Calculations on rhombohedral BiSbS3 (R3m) with r²SCAN yield a ΔEf of -0.31 eV atom⁻¹. With r²SCAN, we obtain for cubic BiPbLa6 (Fm-3m) a theoretical density of 7.91 g/cm3, a cohesive energy of 4.14 eV atom⁻¹ and a D(EF) of 1.314 per eV per atom. Calculations on Li3Al2Nb3O12 (R3) with HSE06 yield a calculated energy gap of 4.23 eV. Calculations on tetragonal Pt2PdMg2Na (P4/mmm) (compare: mixture) with PBEsol against the same mixture yield a PBEsol energy relative to the mixture of competing phases of 71 meV/atom. With r²SCAN, we obtain for CaZnNI (Pnma) a net spin moment of 0.00 μB per atom. Calculations on trigonal AlCo3MnV (P3m1) with r²SCAN yield an atomic volume of 11.7 Å3/atom. With a switching path (energies and Berry phases in r2SCAN+rVV10), we obtain for Sn2P2Se6 (Pc) a theoretical polarization switching field of 6.5 MV/cm. Calculations on layered perovskite MoSr2O4 with r²SCAN yield a net spin moment of 0.00 μB per atom.